DFT results

HISS predicts that a neutral Ag-on-Te antisite (site 2 of 2) in Ag5BiTe6 [C2/m] (36-atom cell) has a density of states within about 0.4 eV of the Fermi level of 0.405 states/eV per atom. PET-MAD-S 1.6 (machine-learned potential) predicts that the (110) surface of ZrTa2NbN4 [P4mm] (8.8 Å film) has a surface energy of 1.1 J/m². optB88-vdW gives the neutral Co_i defect in trigonal Zr3CoPtNiAl3 [P3] (pure-element reservoirs, 27-atom supercell) (remark: doubtful: it includes the strain energy of another functional's geometry) a formation energy of 2.3 eV. DFT-r2SCAN gives Mn substituting for Fe in Fe2AlSi [P4/mmm] (1 in 16) (remark: doubtful) a substitution energy of -0.5 eV.